compound	symmetry	system	functional	remark	result
(01-18) ZnInPSe surface	R3m, rhombohedral	-	r2SCAN+rVV10	-	surface energy 0.7 J/m²
NbP	P-6m2, hexagonal	-	r2SCAN meta-GGA	-	shear modulus 119 GPa; Young's modulus 296 GPa
HfSe	Pnma	-	r2SCAN meta-GGA	-	volume 20 Å³ per atom
Pt2Bi3Sb	P21	(001) surface	r2SCAN+rVV10	-	surface energy 0.9 J/m²
KLiS	P4/nmm, tetragonal	-	r2SCAN meta-GGA	-	bulk modulus 31 GPa
RbCu2S3	C2/m, monoclinic	-	r2SCANh	-	energy of formation -0.5 eV per atom
ErTaO4	C2/c, monoclinic	-	r2SCAN meta-GGA	4f moments left out	net moment 0.0 μB per atom
Mg4Cu	I4/m, tetragonal	-	r2SCAN meta-GGA	-	net moment 0.0 μB per atom
ZnSn(BO3)2	R-3, rhombohedral	-	r2SCAN meta-GGA	-	net moment 0.0 μB per atom
CaTaN2	R-3m, rhombohedral	-	DFT (PBEsol)	-	shear modulus 158 GPa; Young's modulus 380 GPa
Ca4AsI5	C2/m	-	r2SCAN meta-GGA	-	shear modulus 13 GPa; Young's modulus 32 GPa
Dy4Mg3Co2	P2/m	-	r2SCAN meta-GGA	-	volume 24 Å³ per atom